With band alignment in G0W0 (on r2SCAN's bands), we obtain for the (101) facet of monoclinic AgSbS2 [C2/c, No. 15] (remark: about 0.8 eV less on a face of like energy) an E_CBM − E_CBM(InP) for the most stable facet in G₀W₀ of 0.88 eV.